| Crystal | System | Theory | Remark | Standard Gibbs energy change at 25 °C [kJ/mol] |
|---|---|---|---|---|
| the aqueous conversion of [Y(C6H4O2)(H2O)7]⁺ (capped square antiprismatic, singlet, ligand bound by 2 phenolic O) to [Y(C6H4O2)(H2O)5]⁺ (pentagonal bipyramidal, singlet, ligand bound by 2 phenolic O) | balanced by liquid water; ligand, in any protonation state: catecholate | PBE0-D3(BJ)/SMD//B3LYP-D4 with no outer waters | not checked against measurements | -21.1 |
| the aqueous conversion of [In(C3H4N2)2(H2O)4]³⁺ (octahedral, singlet, ligand bound by 2 ring N, protonated at ring N ×2) to [In(C3H4N2)2(H2O)5]³⁺ (pentagonal bipyramidal, singlet, ligand bound by 2 ring N, protonated at ring N ×2) | balanced by liquid water; ligand, in any protonation state: pyrazole | ωB97M-V/SMD//B3LYP-D4 with no outer waters | not checked against measurements | 13.6 |
| aqueous conversion of [Mn(NH2OH)(H2O)5]²⁺ (octahedral, sextet, ligand bound by 1 O on N, protonated at amine N) to [Mn(NH2OH)(H2O)5]²⁺ (octahedral, sextet, ligand bound by 1 amine N, protonated at O on N) | ligand, in any protonation state: hydroxylamine | ωB97M-V/SMD//B3LYP-D4 with 12 explicit outer waters and a learned potential's vibrations | not checked against measurements; unsure by about 10 kJ/mol | 11.0 |
| [GaF(OH)(H2O)4]⁺(aq) → [GaF(OH)(H2O)3]⁺(aq) step (octahedral → TBP, both in the singlet state) | balanced by liquid water | LC-ωPBE-D3(BJ)/SMD//B3LYP-D4 with no outer waters | not checked against measurements | 6.3 |
| aqueous conversion of [InCl3(OH)(H2O)2]⁻ (distorted octahedral, singlet) to [InCl3(OH)]⁻ (tetrahedral, singlet) | balanced by liquid water | LC-ωPBE-D3(BJ)/SMD//B3LYP-D4 with no outer waters | not checked against measurements | -26.7 |
| aqueous conversion of [Fe(C4H4O6)(H2O)3] (octahedral, quintet, ligand bound by 1 alcohol OH and 2 carboxyl O, protonated at alcohol O and coordinated alcohol O) to [Fe(C4H4O6)(H2O)5] (octahedral, quintet, ligand bound by 1 carboxyl O, protonated at alcohol O ×2) | balanced by liquid water; ligand, in any protonation state: L-tartrate | ωB97M-V/SMD//B3LYP-D4 with no outer waters | not checked against measurements | 8.1 |
| aqueous conversion of [Pb(C2H4NO2)(H2O)3]⁺ (square pyramidal, singlet, ligand bound by 1 amine N and 1 carboxyl O) to [Pb(C2H4NO2)(H2O)2]⁺ (seesaw, singlet, ligand bound by 1 amine N and 1 carboxyl O) | balanced by liquid water; ligand, in any protonation state: glycinate | ωB97M-V/SMD//B3LYP-D4 with 12 explicit outer waters and a learned potential's vibrations | not checked against measurements; unsure by about 10 kJ/mol | 8.0 |
| aqueous conversion of [Al(C6H8N3O2)(H2O)3]²⁺ (octahedral, singlet, ligand bound by 1 amine N, 1 carboxyl O and 1 ring N, protonated at ring N) to [Al(C6H9N3O2)(OH)(H2O)3]²⁺ (octahedral, singlet, ligand bound by 1 carboxyl O and 1 ring N, protonated at amine N and ring N) | balanced by liquid water; ligand, in any protonation state: L-histidinate | PBE0-D3(BJ)/SMD//B3LYP-D4 with no outer waters | not checked against measurements | 17.1 |
| aqueous conversion of [MnF(OH)(H2O)4] (octahedral, sextet) to [MnF(OH)(H2O)2] (tetrahedral, sextet) | balanced by liquid water | LC-ωPBE-D3(BJ)/SMD//B3LYP-D4 with no outer waters | not checked against measurements | -12.1 |
| aqueous conversion of [Ti(PO4)(OH)3(H2O)]²⁻ (distorted octahedral, singlet, ligand bound by 2 phosphoryl O) to [TiO(HPO4)(OH)2]²⁻ (square pyramidal, singlet, ligand bound by 2 phosphoryl O, protonated at phosphoryl O) | balanced by liquid water; ligand, in any protonation state: phosphate | r2SCAN-D4/SMD//B3LYP-D4 with no outer waters | not checked against measurements | 7.3 |
| aqueous conversion of [In(C3H6NO3)(H2O)4]²⁺ (octahedral, singlet, ligand bound by 1 amine N and 1 carboxyl O, protonated at alcohol O) to [In(C3H6NO3)(H2O)5]²⁺ (capped octahedral, singlet, ligand bound by 1 amine N and 1 carboxyl O, protonated at alcohol O) | balanced by liquid water; ligand, in any protonation state: L-serinate | LC-ωPBE-D3(BJ)/SMD//B3LYP-D4 with no outer waters | not checked against measurements | 33.3 |
| the aqueous conversion of [CeCl2(OH)(H2O)5] (dodecahedral, doublet) to [CeCl2(OH)(H2O)3] (octahedral, doublet) | balanced by liquid water | LC-ωPBE-D3(BJ)/SMD//B3LYP-D4 with no outer waters | not checked against measurements | -4.3 |
| the aqueous conversion of [VO(O2)(OH)(H2O)3] (distorted pentagonal bipyramidal, singlet, ligand bound by 2 O) to [VO(O2)(OH)(H2O)2] (trigonal prismatic, singlet, ligand bound by 2 O) | balanced by liquid water; ligand, in any protonation state: peroxide | LC-ωPBE-D3(BJ)/SMD//B3LYP-D4 with no outer waters | not checked against measurements | -24.4 |
| aqueous conversion of [CeCl2(H2O)6]²⁺ (square antiprismatic, singlet) to [CeCl2(H2O)6]²⁺ (dodecahedral, singlet) | - | ωB97M-V/SMD//B3LYP-D4 with 12 explicit outer waters and a learned potential's vibrations | not checked against measurements; unsure by about 10 kJ/mol | 12.0 |
| aqueous conversion of [Sb(C2H3O2)(OH)2(H2O)] (seesaw, singlet, ligand bound by 1 carboxyl O) to [Sb(C2H3O2)(OH)2] (trigonal pyramidal, singlet, ligand bound by 1 carboxyl O) | balanced by liquid water; ligand, in any protonation state: acetate | r2SCAN-D4/SMD//B3LYP-D4 with no outer waters | not checked against measurements | -6.0 |
| aqueous conversion of [Ba(C5H7O2)(H2O)6]⁺ (dodecahedral, singlet, ligand bound by 2 carbonyl O) to [Ba(C5H7O2)(H2O)5]⁺ (capped trigonal prismatic, singlet, ligand bound by 2 carbonyl O) | balanced by liquid water; ligand, in any protonation state: acetylacetonate | ωB97M-V/SMD//B3LYP-D4 with 12 explicit outer waters and a learned potential's vibrations | not checked against measurements; unsure by about 10 kJ/mol | 14.0 |
| the aqueous conversion of [Ti(C3H6NO3)(OH)3(H2O)] (distorted octahedral, singlet, ligand bound by 1 amine N and 1 carboxyl O, protonated at alcohol O) to [Ti(C3H5NO3)(OH)2(H2O)] (octahedral, singlet, ligand bound by 1 alcohol O, 1 amine N and 1 carboxyl O) | balanced by liquid water; ligand, in any protonation state: L-serinate | ωB97M-V/SMD//B3LYP-D4 with no outer waters | not checked against measurements | 1.5 |
| aqueous conversion of [InCl(H2O)5]²⁺ (octahedral, singlet) to [InCl(H2O)6]²⁺ (pentagonal bipyramidal, singlet) | balanced by liquid water | PBE0-D3(BJ)/SMD//B3LYP-D4 with no outer waters | not checked against measurements | 22.6 |
| the aqueous conversion of [Ti(C6H5O7)(OH)(H2O)2] (octahedral, singlet, ligand bound by 1 alcohol O and 2 carboxyl O, protonated at carboxyl O) to [Ti(C6H6O7)(OH)2(H2O)] (octahedral, singlet, ligand bound by 1 alcohol O and 2 carboxyl O, protonated at carboxyl O ×2) | balanced by liquid water; ligand, in any protonation state: citrate | ωB97M-V/SMD//B3LYP-D4 with 12 explicit outer waters and a learned potential's vibrations | not checked against measurements; unsure by about 10 kJ/mol | 15.0 |
| [TiCl(OH)3(H2O)2](aq) (distorted O_h, singlet) → [TiCl(OH)3(H2O)](aq) (TBP, singlet) | balanced by liquid water | LC-ωPBE-D3(BJ)/SMD//B3LYP-D4 with no outer waters | not checked against measurements | 0.9 |
| [ReO3F(H2O)2](aq) (distorted O_h, singlet) → [ReO3F(H2O)](aq) (TBP, singlet) | balanced by liquid water | r2SCAN-D4/SMD//B3LYP-D4 with no outer waters | not checked against measurements | 12.8 |
| the aqueous conversion of [Ti(SO3)(OH)2(H2O)2] (distorted octahedral, singlet, ligand bound by 2 O) to [Ti(SO3)(OH)2(H2O)3] (octahedral, singlet, ligand bound by 1 O) | balanced by liquid water; ligand, in any protonation state: sulfite | LC-ωPBE-D3(BJ)/SMD//B3LYP-D4 with no outer waters | not checked against measurements | 28.0 |
| aqueous conversion of [Sn(NH3)3(H2O)2]²⁺ (square pyramidal, singlet) to [Sn(NH3)3(H2O)]²⁺ (seesaw, singlet) | balanced by liquid water | ωB97M-V/SMD//B3LYP-D4 with 12 explicit outer waters and a learned potential's vibrations | not checked against measurements; unsure by about 10 kJ/mol | 11.0 |
| aqueous conversion of [Y(SO4)(H2O)7]⁺ (square antiprismatic, singlet, ligand bound by 1 sulfuryl O) to [Y(SO4)(H2O)6]⁺ (square antiprismatic, singlet, ligand bound by 2 sulfuryl O) | balanced by liquid water; ligand, in any protonation state: sulfate | PBE0-D3(BJ)/SMD//B3LYP-D4 with no outer waters | not checked against measurements | -0.3 |